A Ga atom (bonded to 4 O; 3.64 Å from the defect) at interstitial H (charge -1; as a hydroxyl; nearest metals Ga at 2.2 Å, Ga at 2.2 Å, Zn at 2.4 Å, Ga at 2.9 Å and Ga at 3.1 Å) in amorphous Ga-Zn oxide (Ga:Zn = 2:1) was studied in LAK on r2SCAN geometries (remark: such values missed their lab check; a learned potential made the glass; metals trap two of the electrons), where its quadrupole coupling C_Q of ⁷¹Ga equals 20.1 MHz.
A Ga atom (bonded to 4 O; 3.71 Å from the defect) at interstitial H (charge +1; as a hydroxyl; nearest metals Ga at 2.4 Å, Zn at 2.7 Å, Ga at 2.8 Å, Zn at 2.8 Å and Ga at 3.4 Å) in amorphous Ga-Zn oxide (Ga:Zn = 1:1) was studied in LAK on r2SCAN geometries (remark: such values missed their lab check; a learned potential made the glass), where its quadrupole coupling C_Q of ⁷¹Ga equals -17.3 MHz.
A Ga atom (bonded to 4 O at 1.81 to 1.92 Å) in amorphous indium gallium oxide with an atomic In:Ga ratio of 2:1 (quenched structure 3, no defects) was studied in HSE06 on r2SCAN geometries (remark: such values missed their lab check; a learned potential made the glass), where its quadrupole coupling C_Q of ⁷¹Ga equals 19.2 MHz.
Within r2SCAN, a Ga atom (bonded to 5 O; 3.55 Å from the defect) at an O vacancy (charge 0; the missing O was bonded to 1 Ga and 2 Zn; nearest metals Ga at 1.5 Å, Zn at 1.6 Å, Zn at 2.5 Å, Ga at 3.2 Å and Ga at 3.5 Å) in amorphous Ga-Zn oxide (Ga:Zn = 5:1) (remark: such values missed their lab check; a learned potential made the glass) is found to have a quadrupole coupling C_Q of ⁷¹Ga of -8.3 MHz and a field-gradient asymmetry η of 0.41.